First-principles data

| compound | space group | case | theory | remark | result |
|---|---|---|---|---|---|
| WMoO₄ | No. 65 | -2.25% uniaxial strain along [001] | HSE06 | - | density of states within about 0.2 eV of the Fermi level 0.207 states/eV per atom |
| Sn₃Si₃Ge₂ | No. 8 | - | r²SCAN | - | density 4.664 g/cm³; mean distance to the nearest neighbour 2.521 Å; lattice constant a 15.58 Å; lattice constant b 4.173 Å; lattice constant c 7.244 Å; β of the conventional cell 117.7 ° |
| AgCuZnAl | P4mm | - | PET-OMat-S (machine-learned potential) | doubtful: it relaxed to a cell whose proportions differ from the given one's by over 8% | shear modulus (Hill average) 25.83 GPa; Young's modulus (Hill average) 71.17 GPa; elastic constant C11 137.4 GPa; elastic constant C12 81.60 GPa; elastic constant C13 94.16 GPa; elastic constant C33 93.15 GPa |
| K2NiF4-type Rb2MgF4 | I4/mmm | +3% uniaxial strain along [100] | LDA | - | volume 15.4 Å³/atom |
| Hf₂Ge | No. 140 | +1.5% shear strain between [001] and [110] | PET-OMAD-S (machine-learned potential) | without LO-TO splitting | highest zone-center phonon frequency 227 cm-1 |
| InTeS | Cmcm | at 1.5 GPa | r²SCAN | - | density of states within about 0.2 eV of the Fermi level 0.199 states/eV per atom |
| In2Ga2P2SbAs | P2 | - | r²SCAN | - | highest zone-centre vibration of the computed cell 312.3 cm⁻¹; energy of mixing from InGaPAs and InGaPSb in the P2221 structure 10.47 meV/atom |
| Zr₂NbMo₃ | No. 166 | - | PET-OMAD-S (machine-learned potential) | - | elastic constant C44 34.04 GPa; Poisson's ratio (Hill average) 0.392; longitudinal speed of sound in a polycrystal 5.024 km/s; transverse speed of sound in a polycrystal 2.114 km/s; elastic Debye temperature 270.5 K |
| Ti₂Ru₂C₃N | No. 65 | on the lattice of Ti2Nb2C3N | HSE12s | - | density of states within about 0.2 eV of the Fermi level 0.515 states/eV per atom |
| Rb₂NbO₃F | No. 107 | - | vdW-DF3-opt1 | doubtful | mean electron effective mass 0.43 m_e |
| Rh2As2SeS | P21 | - | HSE06 | - | calculated band gap 1.68 eV |
| Ca₄Ga₆O₁₃ | No. 217 | on the lattice of Ca4Al6O13 | HSE06 | - | calculated band gap 5.07 eV |
| YInGe₂O₇ | No. 5 | +2% biaxial strain in the (001) plane, other dimensions held | HSE06 | - | calculated smallest direct gap 4.450 eV |
| Ba2AuO2Br | R-3m | - | BLYP | - | elastic constant C33 57.77 GPa; elastic constant C44 10.59 GPa; Poisson's ratio (Hill average) 0.335; longitudinal speed of sound in a polycrystal 3.121 km/s; transverse speed of sound in a polycrystal 1.555 km/s; elastic Debye temperature 168.9 K |
| ZrTaSnTe₆ | No. 156 | - | HSE12s+SOC | - | calculated band gap 0.00 eV |
| LiLuTe₂ | No. 156 | - | PBEsol | without LO-TO splitting | highest zone-center phonon frequency 333 cm-1 |
| RhLiCu₄ | No. 216 | - | LAK | - | volume 13.3 Å³/atom |
| Y₂NiGa | No. 123 | - | MACE-MPA-0 (machine-learned potential) | - | formation energy -0.49 eV/atom |
| TiMoSi | No. 69 | - | PBEsol | - | bulk modulus 202 GPa |
| Mg₂Y₃Hf | No. 123 | - | r2SCAN+rVV10 | doubtful: it includes the strain energy of another functional's geometry | formation energy -0.01 eV/atom |
| Pb₂Si₃Ge₃ | No. 8 | - | LDA | - | shear modulus (Hill average) 41.36 GPa; Young's modulus (Hill average) 102.1 GPa; highest zone-centre vibration of the computed cell 399.3 cm⁻¹; Poisson's ratio (Hill average) 0.234; longitudinal speed of sound in a polycrystal 4.402 km/s; transverse speed of sound in a polycrystal 2.593 km/s |
| CaScAu₂Ga₂ | No. 164 | at 2 GPa | r²SCAN | - | lattice constant a 4.451 Å; lattice constant c 6.851 Å; density 8.734 g/cm³; mean distance to the nearest neighbour 2.744 Å; shortest distance from Sc to its first shell of neighbours 2.947 Å; longest distance from Sc to its first shell of neighbours 2.957 Å |
| Mg3Cd5S5Te3 | P3m1 | - | PBEsol | without LO-TO splitting | highest zone-center phonon frequency 360 cm-1 |
| MoTi₂Al | No. 225 | on the lattice of MoMn2Al | LDA | - | density of states within about 0.2 eV of the Fermi level 0.707 states/eV per atom; mean Fermi velocity 3.241 10⁵ m/s |
| Mn₃CdTe₄ | No. 215 | - | PBEsol | not the ground state | formation energy 0.01 eV/atom |
| ZrNbPd₂Ga₂ | No. 6 | - | r2SCAN+D3(BJ) | - | density of states within about 0.4 eV of the Fermi level 0.504 states/eV per atom; energy of mixing from NbPdGa and ZrPdGa in the I4mm structure 5.148 meV/atom |
| AlS | No. 166 | on the lattice of GaS | N12-SX | - | calculated smallest direct gap 3.262 eV |
| Cs2CaICl3 | Immm | - | r²SCAN | - | volume 41.3 Å³/atom |
| Ga2AlP2As | Cm | -0.8% uniaxial strain along [100] | DD-PBE0 | - | calculated band gap 1.98 eV |
| SrNbNO2 | I4cm | - | HSE06 | without LO-TO splitting | highest zone-center phonon frequency 960 cm-1 |
| Y2Si3 | Imm2 | - | HISS+SOC | - | volume 21.2 Å³/atom |
| BiGaO₃ | No. 8 | - | PBEsol | without LO-TO splitting | highest zone-center phonon frequency 631 cm-1 |